LC-ωPBE-D3(BJ)/SMD//B3LYP-D4 with no outer waters predicts that the aqueous conversion of [Cu(C3H2O4)(H2O)2]⁻ (T-shaped, singlet, ligand bound by 1 carboxyl O) to [Cu(C3H3O4)(OH)]⁻ (linear, singlet, ligand bound by 1 carboxyl O, protonated at carboxyl O) (balanced by liquid water; ligand, in any protonation state: malonate) (remark: not checked against measurements) has a ΔG⦵ at 25 °C of -8.4 kJ/mol.
PBE0-D3(BJ)/SMD//B3LYP-D4 with no outer waters gives the aqueous conversion of [Si(OH)3(H2O)2]⁺ (trigonal bipyramidal, singlet) to [Si(OH)3(H2O)]⁺ (tetrahedral, singlet) (water gained or lost referenced to the liquid) (remark: not checked against measurements) a ΔG⦵ at 25 °C of 6.5 kJ/mol.
PBE0-D3(BJ)/SMD//B3LYP-D4 with no outer waters gives the aqueous conversion of [Al(C2H3O3)(H2O)4]²⁺ (octahedral, singlet, ligand bound by 1 alcohol OH and 1 carboxyl O, protonated at coordinated alcohol O) to [Al(C2H3O3)(H2O)5]²⁺ (octahedral, singlet, ligand bound by 1 carboxyl O, protonated at alcohol O) (balanced by liquid water; ligand, in any protonation state: glycolate) (remark: not checked against measurements) a ΔG⦵ at 25 °C of 24.2 kJ/mol.
r2SCAN-D4/SMD//B3LYP-D4 with no outer waters gives the aqueous conversion of [TeCl2(OH)2(H2O)] (distorted square pyramidal, singlet) to [TeCl2(OH)2(H2O)2] (octahedral, singlet) (balanced by liquid water) (remark: not checked against measurements) a ΔG⦵ at 25 °C of 22.7 kJ/mol.
r2SCAN-D4/SMD//B3LYP-D4 with no outer waters gives the aqueous conversion of [Ga(CH3N5)2(OH)2(H2O)2]⁺ (octahedral, singlet, ligand bound by 2 ring N, protonated at ring N ×2) to [Ga(CH3N5)2(OH)2(H2O)]⁺ (trigonal bipyramidal, singlet, ligand bound by 2 ring N, protonated at ring N ×2) (balanced by liquid water; ligand, in any protonation state: 5-aminotetrazolate) (remark: not checked against measurements) a ΔG⦵ at 25 °C of 1.1 kJ/mol.
PBE0-D3(BJ)/SMD//B3LYP-D4 with no outer waters predicts that the aqueous conversion of [MoO2(C2H3O2)(C2H4O2)(OH)(H2O)] (distorted octahedral, singlet, ligand bound by 2 carboxyl O, protonated at carboxyl O) to [MoO2(C2H3O2)2] (octahedral, singlet, ligand bound by 4 carboxyl O) (balanced by liquid water; ligand, in any protonation state: acetate) (remark: not checked against measurements) has a ΔG⦵ at 25 °C of 5.0 kJ/mol.
LC-ωPBE-D3(BJ)/SMD//B3LYP-D4 with no outer waters predicts that the aqueous conversion of [RuF2(OH)2(H2O)2] (octahedral, triplet) to [RuF2(OH)2(H2O)2] (octahedral, singlet) (remark: not checked against measurements) has a ΔG⦵ at 25 °C of 54.1 kJ/mol.
PBE0-D3(BJ)/SMD//B3LYP-D4 with no outer waters predicts that the aqueous conversion of [TiOCl(H2O)4]⁺ (distorted octahedral, singlet) to [TiCl(OH)2(H2O)3]⁺ (octahedral, singlet) (water gained or lost referenced to the liquid) (remark: not checked against measurements) has a ΔG⦵ at 25 °C of -0.9 kJ/mol.
ωB97M-V/SMD//B3LYP-D4 with no outer waters gives the aqueous conversion of [Cu(CH3S)(H2O)2] (distorted T-shaped, singlet, ligand bound by 1 thiol S) to [Cu(CH3S)(H2O)] (linear, singlet, ligand bound by 1 thiol S) (balanced by liquid water; ligand, in any protonation state: methanethiolate) (remark: not checked against measurements) a ΔG⦵ at 25 °C of -6.8 kJ/mol.
ωB97M-V/SMD//B3LYP-D4 with no outer waters gives the aqueous conversion of [Hf(HPO4)(H2O)6]²⁺ (dodecahedral, singlet, ligand bound by 2 phosphoryl O, protonated at phosphoryl O) to [Hf(H2PO4)(OH)(H2O)5]²⁺ (pentagonal bipyramidal, singlet, ligand bound by 1 phosphoryl O, protonated at phosphoryl O ×2) (balanced by liquid water; ligand, in any protonation state: phosphate) (remark: not checked against measurements) a ΔG⦵ at 25 °C of 1.0 kJ/mol.
LC-ωPBE-D3(BJ)/SMD//B3LYP-D4 with no outer waters predicts that the aqueous conversion of [Hf(C2H3O2)(OH)3(H2O)2] (distorted octahedral, singlet, ligand bound by 1 carboxyl O) to [Hf(C2H3O2)(OH)3(H2O)] (octahedral, singlet, ligand bound by 2 carboxyl O) (balanced by liquid water; ligand, in any protonation state: acetate) (remark: not checked against measurements) has a ΔG⦵ at 25 °C of 0.8 kJ/mol.
ωB97M-V/SMD//B3LYP-D4 with no outer waters gives the aqueous conversion of [Zn(C4H2O4)(H2O)5] (octahedral, singlet, ligand bound by 1 carboxyl O) to [Zn(C4H2O4)(H2O)3] (trigonal bipyramidal, singlet, ligand bound by 2 carboxyl O) (balanced by liquid water; ligand, in any protonation state: maleate) (remark: not checked against measurements) a ΔG⦵ at 25 °C of -2.7 kJ/mol.
r2SCAN-D4/SMD//B3LYP-D4 with no outer waters gives the aqueous conversion of [RuF4(H2O)2]⁻ (octahedral, doublet) to [RuF4]⁻ (square planar, quartet) (water gained or lost referenced to the liquid) (remark: not checked against measurements) a ΔG⦵ at 25 °C of -12.3 kJ/mol.
r2SCAN-D4/SMD//B3LYP-D4 with no outer waters gives the aqueous conversion of [TaO(OH)4(H2O)]⁻ (distorted octahedral, singlet) to [TaO(OH)4]⁻ (trigonal bipyramidal, singlet) (water gained or lost referenced to the liquid) (remark: not checked against measurements) a ΔG⦵ at 25 °C of -1.3 kJ/mol.
ωB97M-V/SMD//B3LYP-D4 with no outer waters gives the aqueous conversion of [Au(C2H5NO2)(OH)(H2O)2]²⁺ (square planar, singlet, ligand bound by 1 amine N, protonated at carboxyl O) to [Au(C2H4NO2)(H2O)2]²⁺ (square planar, singlet, ligand bound by 1 amine N and 1 carboxyl O) (balanced by liquid water; ligand, in any protonation state: glycinate) (remark: not checked against measurements) a ΔG⦵ at 25 °C of -11.6 kJ/mol.
PBE0-D3(BJ)/SMD//B3LYP-D4 with no outer waters predicts that the aqueous conversion of [WO(OH)5]²⁻ (octahedral, doublet) to [WO2(OH)3]²⁻ (trigonal bipyramidal, doublet) (balanced by liquid water) (remark: not checked against measurements) has a ΔG⦵ at 25 °C of 8.3 kJ/mol.